DFT-PBEsol gives Pb substituting for Ag in AgCu2MnSe4 [I-42m] (1 in 4) a substitution energy E$_{sub}$ of -0.7 eV. DFT-HSE06 predicts that W on the Sc site in Al1 Ga1 Sc1 [P$\bar{6}$m2, hexagonal] (on 1 of 12 sublattice sites) (remark: doubtful) has a substitution energy E$_{sub}$ of 3.3 eV. MACE-MPA-0 (machine-learned potential) predicts that Ge on the Al site in Al2 Mo1 Ru3 [P4/mmm, tetragonal] (on 1 of 8 sublattice sites) has a substitution energy E$_{sub}$ of 0.8 eV. DFT (LDA) predicts that Ir on the Pd site in L12 PdCu$_3$ [Pm$\bar{3}$m, cubic] (on 1 of 8 sublattice sites) (remark: doubtful: it includes the strain energy of another functional's geometry) has a substitution energy E$_{sub}$ of 0.9 eV.